DFT results

Within PET-OMat-S (machine-learned potential), a (001)-oriented surface of WGe2 (tungsten digermanide) (Pnma, #62) (d_slab = 12.8 Å) is found to have a surface energy of 2.03 J/m2.
Within r2SCAN meta-GGA, an Au8ZnAl2(001) slab (P-1, #2) (d_slab = 19.8 Å) (remark: doubtful: it includes the strain energy of another functional's geometry) is found to have a surface energy of 0.91 J/m2.
a Rb2CuVS4(010) slab (Fddd, #70) (d_slab = 9.9 Å) was studied in DFT (PBEsol), where its surface energy equals 0.29 J/m2.
a CaLa2Te3(10-10) slab (P-3m1, #164) (d_slab = 11.7 Å) was studied in PET-OMAD-S (machine-learned potential), where its surface energy equals 0.79 J/m2.
a VNbO4(010) slab (Pbcn, #60) (d_slab = 17.2 Å) was studied in PET-OMat-S (machine-learned potential), where its surface energy equals 1.11 J/m2.
Within r2SCAN meta-GGA, the (110) surface of V3Cr5 (P4/mmm) (8.1 Å film) is found to have a surface energy of 3.29 J/m2.
a Sc5AsSe5(100) slab (C2/m, #12) (d_slab = 17.1 Å) was studied in DFT (PBEsol), where its surface energy equals 1.35 J/m2.
A (010)-oriented surface of SrWO4 (strontium tungstate) (P2/c, #13) (d_slab = 11.6 Å) was studied in HSE06 hybrid DFT (remark: doubtful: it includes the strain energy of another functional's geometry), where its surface energy equals 0.38 J/m2.
Within PET-OMat-S (machine-learned potential), a CdHg4STe4(100) slab (Imm2, #44) (d_slab = 4.5 Å) is found to have a surface energy of 0.09 J/m2.
an Ag2Al(100) slab (P4/nmm, #129) (d_slab = 8.6 Å) was studied in EAM (force field), where its surface energy equals 1.09 J/m2.
a Cu2PS4(100) slab (I-42m, #121) (d_slab = 13.3 Å) was studied in PBEsol+D3(BJ) (remark: doubtful: it includes the strain energy of another functional's geometry), where its surface energy equals 0.73 J/m2.
Within MACE-MPA-0 (machine-learned potential), the (010) surface of ZrInSb2 (Amm2) (7.9 Å film) is found to have a surface energy of 0.61 J/m2.
a LaNiCuGa(11-20) slab (R3m, #160) (d_slab = 6.3 Å) was studied in HSE12s (remark: doubtful: it includes the strain energy of another functional's geometry), where its surface energy equals 1.22 J/m2.
The (11-20) surface of K4BeP2 (R-3m) (8.3 Å film) was studied in WC (remark: doubtful: it includes the strain energy of another functional's geometry), where its surface energy equals 0.44 J/m2.
Within optB88-vdW, the (101) surface of Hf3Ge2 (P4/mbm) (9.7 Å film) (remark: doubtful: it includes the strain energy of another functional's geometry) is found to have a surface energy of 2.23 J/m2.
The (10-10) surface of Ti3Ru2Sn3 (P-62m) (12.6 Å film) was studied in MACE-MPA-0 (machine-learned potential), where its surface energy equals 1.61 J/m2.
a LiUO3(11-20) slab (R3c, #161) (d_slab = 10.8 Å) was studied in DFT (PBEsol), where its surface energy equals 1.04 J/m2.
Within PET-OMat-S (machine-learned potential), a Ba4Mg5Y(110) slab (P4/mmm, #123) (d_slab = 8.7 Å) is found to have a surface energy of 0.36 J/m2.
Within HSE06 hybrid DFT, a RbLiWO4(100) slab (I-4, #82) (d_slab = 5.8 Å) is found to have a surface energy of 0.22 J/m2.
Within r2SCAN meta-GGA, the (110) surface of MnAuAg (I4mm) (11.8 Å film) is found to have a surface energy of 1.05 J/m2.
The (110) surface of Zr3Ga7 (C2/m) (7.7 Å film) was studied in WC (remark: doubtful: it includes the strain energy of another functional's geometry), where its surface energy equals 1.53 J/m2.
Within DFT (PBEsol), a Co5Ga4Ge(101) slab (P4/mmm, #123) (d_slab = 11.1 Å) is found to have a surface energy of 2.28 J/m2.
a W3Mo2Ni(010) slab (Amm2, #38) (d_slab = 8.1 Å) was studied in HISS (remark: doubtful: it includes the strain energy of another functional's geometry), where its surface energy equals 3.67 J/m2.
The (110) surface of La5AgIn4 (P4/mmm) (7.8 Å film) was studied in DFT (PBEsol), where its surface energy equals 0.86 J/m2.